## zirconium titanium telluride (ZrTi₄Te₁₀) in P3̄m1
r2SCAN+D3(BJ) results
mass per unit volume: 6.238 g/cm3
mean NN distance: 2.790 Å
lattice parameter a: 3.822 Å
unit-cell edge length c: 32.79 Å
average distance from the Te site to its 3 nearest neighbors: 2.790 Å

## C₁₀H₁₀AgN₂S₈ in P1̄
r2SCAN+D3(BJ) results
mass per unit volume: 2.149 g/cm3
mean NN distance: 1.360 Å
lattice parameter a: 7.140 Å
unit-cell parameter b: 7.880 Å
unit-cell edge length c: 15.04 Å
average distance from the Ag site to its 4 nearest neighbors: 2.394 Å

## titanium cadmium carbide (Ti₄CdC₃) in P6₃/mmc
r²SCAN results
mass per unit volume: 5.607 g/cm3
mean NN distance: 2.222 Å
lattice parameter a: 3.094 Å
unit-cell edge length c: 24.29 Å
average distance from the Cd site to its 12 nearest neighbors: 3.074 Å

## intermetallic MgZrCo₂ in Fm3̄m, +4.5% equibiaxial strain in (110)
r²SCAN results
mass per unit volume: 6.393 g/cm3
mean NN distance: 2.634 Å
minimum distance from Co to its nearest neighbors: 2.633 Å
distance from cobalt to the furthest atom in its first coordination sphere: 2.772 Å
strain component in the direction normal to (110): -3.239 %

## intermetallic W₄IrRhAl₆ in P3̄m1
r²SCAN results
mass per unit volume: 11.50 g/cm3
mean NN distance: 2.535 Å
lattice parameter a: 5.064 Å
unit-cell edge length c: 7.750 Å
average distance from the W site to its 16 nearest neighbors: 2.938 Å

## K2AgMnBr6 in C2/m, spins alternating (010) planes
r²SCAN results
mass per unit volume: 3.979 g/cm3
mean NN distance: 2.678 Å

## C₆Pb₃Si in R3m
r2SCAN+rVV10 results
mass per unit volume: 8.159 g/cm3
mean NN distance: 1.857 Å
lattice parameter a: 3.031 Å
unit-cell edge length c: 55.38 Å
average first-shell bond length around the Pb site: 2.759 Å

## intermetallic TiRhAuSn in F4̄3m
r²SCAN results
mass per unit volume: 11.42 g/cm3
mean NN distance: 2.803 Å
lattice parameter a: 6.474 Å
average distance from the Au site to its 8 nearest neighbors: 2.803 Å

## hafnium silver silicide (HfAgSi₂) in P4/nmm
r²SCAN results
mass per unit volume: 8.552 g/cm3
mean NN distance: 2.691 Å
lattice parameter a: 3.764 Å
unit-cell edge length c: 9.387 Å
average distance from the Ag site to its 8 nearest neighbors: 2.674 Å

## CrPt4Pd3 in I4/mmm
GGA-PBEsol results
mass per unit volume: 16.52 g/cm3
mean NN distance: 2.701 Å
lattice parameter a: 3.867 Å
unit-cell edge length c: 15.48 Å
average distance from the Cr site to its 12 nearest neighbors: 2.705 Å

## Hf₃S₅Se₃Sn in P3m1
r2SCAN+D3(BJ) results
mass per unit volume: 6.169 g/cm3
mean NN distance: 2.587 Å
lattice parameter a: 3.685 Å
unit-cell edge length c: 24.07 Å
average distance from the Sn site to its 6 nearest neighbors: 2.673 Å

## calcium lanthanum yttrium oxide (Ca₂La₃YO₈) in Amm2
GGA-PBEsol results
mass per unit volume: 5.476 g/cm3
mean NN distance: 2.112 Å
lattice parameter a: 5.971 Å
unit-cell parameter b: 5.968 Å
unit-cell edge length c: 12.15 Å
average distance from the Ca site to its 6 nearest neighbors: 2.194 Å

## AuGaO2 in P63/mmc
GGA-PBEsol results
mass per unit volume: 10.35 g/cm3
mean NN distance: 2.018 Å
lattice parameter a: 3.001 Å
unit-cell edge length c: 12.29 Å
average distance from the Au site to its 2 nearest neighbors: 2.076 Å

## beryllium magnesium mercury selenide (BeMgHgSe₃) in Cm
HSE results
mass per unit volume: 5.499 g/cm3
mean NN distance: 2.361 Å
lattice parameter a: 13.45 Å
unit-cell parameter b: 4.013 Å
unit-cell edge length c: 5.838 Å
β (conventional cell): 115.5 degrees

## silver silicide (Ag₇Si₂) in P3̄m1
GGA-PBEsol results
mass per unit volume: 9.189 g/cm3
mean NN distance: 2.670 Å
lattice parameter a: 4.506 Å
unit-cell edge length c: 8.337 Å
average first-shell bond length around the Ag site: 2.949 Å

## Pb₂Se₃TeZn₂ in C2
GGA-PBEsol results
mass per unit volume: 6.202 g/cm3
mean NN distance: 2.579 Å
lattice parameter a: 12.71 Å
unit-cell parameter b: 6.344 Å
unit-cell edge length c: 6.691 Å
β (conventional cell): 115.5 degrees

## Ti2TaNb5 in P42/mmc
r²SCAN results
mass per unit volume: 8.682 g/cm3
mean NN distance: 2.839 Å
lattice parameter a: 6.564 Å
unit-cell edge length c: 6.580 Å
average distance from the Nb site to its 8 nearest neighbors: 2.845 Å

## intermetallic LaAg₂Pb₂ in I4/mmm
r²SCAN results
mass per unit volume: 9.620 g/cm3
mean NN distance: 2.987 Å
lattice parameter a: 4.608 Å
unit-cell edge length c: 12.50 Å
average distance from the Pb site to its 5 nearest neighbors: 2.858 Å

## silver thallium gallium telluride (Ag₃TlGa₂Te₆) in I4̄
r²SCAN results
mass per unit volume: 6.157 g/cm3
mean NN distance: 2.700 Å
lattice parameter a: 6.425 Å
unit-cell edge length c: 37.45 Å
average distance from the Te site to its 4 nearest neighbors: 2.759 Å

## C₂SiTa in Pmm2
r2SCAN+rVV10 results
mass per unit volume: 8.387 g/cm3
mean NN distance: 1.821 Å
lattice parameter a: 2.586 Å
unit-cell parameter b: 2.887 Å
unit-cell edge length c: 6.181 Å
average distance from the Ta site to its 4 nearest neighbors: 2.451 Å

## Sr2FeMoO6 in P4/mmm, P4/mmm order with 33% unlike pairs
r²SCAN results
mass per unit volume: 5.702 g/cm3
mean NN distance: 2.085 Å
experimental value: Sr2FeMoO6 (double perovskite, P4/mmm): density 5714 kg/m³

## intermetallic Co₂Cu₂NiAl₅ in P1̄
r²SCAN results
mass per unit volume: 6.077 g/cm3
mean NN distance: 2.448 Å
lattice parameter a: 6.430 Å
unit-cell parameter b: 6.461 Å
unit-cell edge length c: 6.463 Å
average distance from the Cu site to its 14 nearest neighbors: 2.675 Å

## LaNaO₆Si₂ in P4/mmm
r²SCAN results
mass per unit volume: 5.468 g/cm3
mean NN distance: 1.934 Å
lattice parameter a: 3.572 Å
unit-cell edge length c: 7.473 Å
average distance from the Si site to its 6 nearest neighbors: 1.820 Å

## lithium aluminum sulfide (LiAlS₂) in I4̄2d
GGA-PBEsol results
mass per unit volume: 2.059 g/cm3
mean NN distance: 2.306 Å
lattice parameter a: 5.585 Å
unit-cell edge length c: 10.14 Å
average distance from the Li site to its 4 nearest neighbors: 2.435 Å